DFT results

ammonium fluoride-I / rev-vdW-DF2 / D_calc 0.99 g/cm3 / ΔE vs. competing phases -32 meV/atom; vs experimental value: density = 1.01 g/cm³ (solid)
KBi(CO3)2 (P2_1, monoclinic) / HSE06 hybrid DFT / calculated band gap 5.6 eV
CuAuSiTe3 (Cc, monoclinic) / r2SCAN meta-GGA / E_f -0.1 eV atom⁻¹
Ag2AuRhS4 (Pbam), (110) surface / r2SCAN meta-GGA / surface formation energy 0.5 J m⁻²